Simulation summary

| formula | space group | theory | computed E_g [eV] |
|---|---|---|---|
| BaIrGa2 | R-3m | HSE12s | 0.00 |
| La2ZnSn | Pmm2 | optB88-vdW | 0.00 |